Q: What does LDA give for monoclinic Mo₂Nb₂S₃Se₂Te₃ (space group Pm) (remark: doubtful: it includes the strain energy of another functional's geometry)?
A: The energy of mixing from Mo4S3Se2Te3 and Nb4S3Se2Te3 in the Pm structure is -12.85 meV/atom.